Compound  System  Theory  Remark  Result
Ti(CH3CH(CH3)O)2(NH3) adsorbed on N/Ti-terminated TiN(100)  -  optB88-vdW//rev-vdW-DF2  the same calculation in rev-vdW-DF2 missed its lab check  formation energy (against Ti(s), CH4(g), H2O(g), NH3(g) and H2(g)) -0.56 eV
the gas-phase dissociative electron attachment e⁻ + C5Me5 → C10H14 (SMILES C=C1C(C)=C(C)C(C)=C1C) + H⁻  parent molecule: pentamethylcyclopentadienyl radical  B2GP-PLYP-D3(BJ)//ωB97X-D3(BJ)  not checked against measurements  thermochemical threshold energy at 0 K 1.55 eV
O-site N dopant in a-InGaZnO4 (270 K/ps quench)  O site, original bond lengths 1.93 Å (Zn), 2.06 Å (In), 2.13 Å (In)  HSE06 (relaxed in HSE06)  a learned potential made the glass; not checked against measurements, and a related check on crystals missed; one site in one model  transition level below conduction band (0/-1) -0.05 eV; transition level above valence band (0/-1) 2.56 eV
native copper oxide modeled as Cu2O(100) with 5.6 bridging OH nm⁻²  reaction O-H* + Hf(MeCp)2Me(OMe) → O-Hf(MeCp)2(OMe)* + CH4 (Hf(MeCp)2Me(OMe) = methoxo(methyl)bis(methylcyclopentadienyl)hafnium), cell footprint 1.43 nm²  r2SCAN+rVV10  -  H-C distance at the transition state (a bond that the reaction forms) 1.53 Å; Hf-O distance at the transition state (a bond that the reaction forms) 2.27 Å; O-H distance at the transition state (a bond that the reaction breaks) 1.09 Å; Hf-C distance at the transition state (a bond that the reaction breaks) 2.64 Å; lower bound on the transition state's imaginary frequency 337 cm-1